Simulation summary

Crystal, Space group, Theory, Adsorption energy of H by RPBE [eV], Adsorption energy of CO by RPBE [eV], Adsorption energy of H less that of CO by RPBE [eV]
Ni₃GaGe₂ (0001) surface, P6/mmm, RPBE, -0.439, -1.25, 0.82